First-principles data

Calculations on Ar at the Σ3 (111)[1-10] symmetric tilt grain boundary of bcc Mo (solute coverage of one atom per 0.69 nm²) with RPBE (remark: the same calculation in r2SCAN missed its lab check) yield a segregation energy at the preferred site with respect to the substitutional position in bulk Mo (negative = exothermic) of -1.64 eV.